compound & space group & system & functional & result \\
\hline
BSiPN₄ & R3 & - & TPSSh & computed width of the largest electronic gap close to EF 5.300 eV; computed energy separation between the highest filled and lowest empty states 5.300 eV \\
LaCoGa₆ & P4/mmm & neutral lanthanum-on-cobalt antisite, supercell size: 32 atoms & DFT-r2SCAN & N(E) within ~0.4 eV of EF 0.395 states/eV per atom \\